| formula | space group | case | method | remark | result |
|---|---|---|---|---|---|
| CaCu2S2 | No. 164 | - | r2SCAN | - | Fröhlich α (electrons) 0.503; electron polaron stabilization energy 19 meV; polaron-renormalized electron effective mass 0.24 m0; hole Fröhlich coupling constant 0.888; hole polaron binding energy 33 meV; polaron-renormalized hole effective mass 0.85 m0 |
| BaSrZnAs2 | No. 36 | conduction electrons | HSE06 with spin–orbit coupling | - | thermopower at 300 K for a doping level of 1e+18 cm⁻³ -394 μV/K; thermopower at 300 K for a doping level of 1e+19 cm⁻³ -210 μV/K; thermopower at 300 K for a doping level of 1e+20 cm⁻³ -72 μV/K |
| lithium hexafluoroantimonate | No. 148 | - | r2SCAN | - | average vibrational frequency of the lithium atoms 322 cm⁻¹; average vibrational frequency of the antimony atoms 248 cm⁻¹; average vibrational frequency of the fluorine atoms 323 cm⁻¹ |
| CuAl3Se5 | P1 | electrons | r2SCAN with spin–orbit coupling | - | thermopower at 300 K for a doping level of 1e+18 cm⁻³ -298 μV/K; thermopower at 300 K for a doping level of 1e+19 cm⁻³ -137 μV/K; thermopower at 300 K for a doping level of 1e+20 cm⁻³ -94 μV/K; thermopower at 300 K for a doping level of 1e+21 cm⁻³ -29 μV/K |
| Al3O3N | R-3m | - | r2SCAN | - | average vibrational frequency of the aluminum atoms 431 cm⁻¹; average vibrational frequency of the oxygen atoms 513 cm⁻¹; average vibrational frequency of the nitrogen atoms 671 cm⁻¹ |
| La2AgGaSe5 | Cmc21 | at 300 K | r2SCAN+rVV10 | - | lattice thermal conductivity (kL) 0.83 W/(m K); κ_lat without phonon-isotope scattering 0.84 W/(m K); lattice thermal conductivity of a polycrystal with 100 nm grains 0.67 W/(m K); lattice heat diffusivity 0.52 mm²/s; isochoric volumetric heat capacity 1.62 MJ/(m³ K); heat-capacity-weighted anharmonic phonon linewidth as a percentage of frequency 4.4 |
| Ag2MgSnTe4 | I-4 | holes | r2SCAN with spin–orbit coupling | The undoped crystal's own electrons and holes change the coefficient by 10 μV/K or more up to 10¹⁸ per cm³ at 600 K and up to 10¹⁹ at 900 K, and the second set's often at heavier doping and lower temperature too. Those values, of which some even have their sign reversed, hang on the gap, and on giving electrons and holes the same relaxation time. r2SCAN usually makes a gap too narrow. HSE06 gives these bands a gap of 0.89 eV | max. power factor/τ (T = 300 K) 5.7 ×10¹⁰ W/(m K² s); max. power factor/τ (T = 600 K) 18 ×10¹⁰ W/(m K² s); max. power factor/τ (T = 900 K) 33 ×10¹⁰ W/(m K² s) |
| Sr2BiV3O11 | No. 2 | conduction electrons | r2SCAN with spin–orbit coupling | The electrons are so heavy that they may hop rather than move in bands, which the calculation assumes | thermopower at 600 K for a doping level of 1e+18 cm⁻³ -766 μV/K; thermopower at 600 K for a doping level of 1e+19 cm⁻³ -567 μV/K; thermopower at 600 K for a doping level of 1e+20 cm⁻³ -368 μV/K; thermopower at 600 K for a doping level of 1e+21 cm⁻³ -165 μV/K |
| calcium thioaluminate | No. 66 | - | r2SCAN | - | Fröhlich α (electrons) 2.23; electron polaron stabilization energy 86 meV; polaron-renormalized electron effective mass 1.4 m0; effective LO phonon energy ħω_LO 37 meV |
| CuGa5Se8 | No. 111 | 300 K | r2SCAN | - | lattice thermal conductivity (kL) 6.5 W/(m K); κ_lat without phonon-isotope scattering 6.6 W/(m K); lattice thermal conductivity of a polycrystal with 100 nm grains 3.4 W/(m K); lattice heat diffusivity 4.0 mm²/s; isochoric volumetric heat capacity 1.64 MJ/(m³ K); heat-capacity-weighted anharmonic phonon linewidth as a percentage of frequency 0.95 |
| magnesium hexafluorotitanate | No. 148 | valence-band holes | HSE06 with spin–orbit coupling | The holes are so heavy that they may hop rather than move in bands, which the calculation assumes | thermopower at 900 K for a doping level of 1e+18 cm⁻³ 925 μV/K; thermopower at 900 K for a doping level of 1e+19 cm⁻³ 727 μV/K; thermopower at 900 K for a doping level of 1e+20 cm⁻³ 528 μV/K; thermopower at 900 K for a doping level of 1e+21 cm⁻³ 330 μV/K |
| MgGeSe2 | No. 164 | - | HSE06 with spin–orbit coupling | - | number density of carriers of each sign without doping at 900 K 1.6e+16 per cm³ |
| SrRh4Si3 | No. 123 | - | r2SCAN | - | phonon contribution to the Helmholtz free energy (T = 50 K) 42 meV atom⁻¹; phonon contribution to the Helmholtz free energy (T = 100 K) 39 meV atom⁻¹; phonon contribution to the Helmholtz free energy (T = 200 K) 25 meV atom⁻¹; phonon contribution to the Helmholtz free energy (T = 298 K) 1 meV atom⁻¹; phonon contribution to the Helmholtz free energy (T = 600 K) -112 meV atom⁻¹; phonon contribution to the Helmholtz free energy (T = 1000 K) -322 meV atom⁻¹ |
| TaRuAs | No. 216 | 600 K | r2SCAN | - | heat-carrier mean free path (median) 27 nm; v_median of heat-carrying phonons 2.6 km/s; median lifetime of heat-carrying phonons 9.0 ps |
| ScSbS3 | No. 11 | 300 K | r2SCAN+rVV10 | - | lattice contribution to the thermal conductivity parallel to a 5.6 W/(m K); κph ∥ b 8.8 W/(m K); lattice thermal conductivity along [001] 1.3 W/(m K) |
| Pb2ZrTiO6 | Cm | - | r2SCAN | - | calculated direct band gap 3.21 eV; calculated band gap in the presence of spin-orbit coupling 3.00 eV |
| AuRhS2 | No. 15 | - | r2SCAN | - | rms vibrational amplitude of S in the a direction at 298 K 0.069 angstrom; rms displacement of S along the b axis at 298 K 0.072 angstrom; rms vibrational amplitude of sulfur in the c direction at 298 K 0.075 angstrom |
| CaBiO3 | No. 146 | conduction electrons | HSE06 with spin–orbit coupling | - | thermopower at 300 K for a doping level of 1e+18 cm⁻³ -530 μV/K; thermopower at 300 K for a doping level of 1e+19 cm⁻³ -333 μV/K; thermopower at 300 K for a doping level of 1e+20 cm⁻³ -151 μV/K; thermopower at 300 K for a doping level of 1e+21 cm⁻³ -42 μV/K |
| strontium germanate | No. 15 | 300 K | r2SCAN | - | lattice contribution to the thermal conductivity parallel to a 1.9 W/(m K); κph ∥ b 1.6 W/(m K); lattice thermal conductivity along [001] 2.6 W/(m K) |
| MgFeF4 | No. 65 | - | r2SCAN+U | - | mean force-constant self-term for Mg 183 N/m; mean force-constant self-term for Fe 204 N/m; mean force-constant self-term for F 115 N/m |
| ordered Mg0.875Cd0.0625Zn0.0625O | No. 47 | valence-band holes | r2SCAN with spin–orbit coupling | - | thermopower at 900 K for a doping level of 1e+18 cm⁻³ 622 μV/K; thermopower at 900 K for a doping level of 1e+19 cm⁻³ 424 μV/K; thermopower at 900 K for a doping level of 1e+20 cm⁻³ 226 μV/K; thermopower at 900 K for a doping level of 1e+21 cm⁻³ 45 μV/K |
| La3Pt2CuIn3 | No. 189 | - | PBEsol with spin–orbit coupling | - | TCR at 300 K 0.34 % per K; electrical resistivity at 77 K 8.7 μΩ·cm; 8 nm wire resistivity at 300 K along the best of three axes 28 μΩ·cm; current-weighted electron mean free path at 300 K 5.6 nm; transport relaxation time τtr (Drude model, 300 K) 11 fs; Wiedemann–Franz electronic thermal conductivity at 300 K 17 W/(m K) |
| chalcopyrite silver aluminum selenide | No. 122 | - | r2SCAN | - | phonon cut-off frequency ν_max 389 cm⁻¹; ωLO,max at Γ 389 cm⁻¹; first moment of the normalized phonon density of states 170 cm⁻¹; θD (from mean phonon frequency) 327 K; maximum phonon gap 115 cm⁻¹; vibrational energy at 0 K 31.7 meV atom⁻¹ |
| SrGaSbO5 | No. 15 | - | r2SCAN | without LO-TO splitting | highest Γ-point phonon frequency 826 cm⁻¹ |